First-principles data

| compound | symmetry | case | functional | calculated energy gap [eV] |
|---|---|---|---|---|
| RhCo3(0001) slab | #194 | 8.1-Å-thick slab | HSE03 | 0.00 |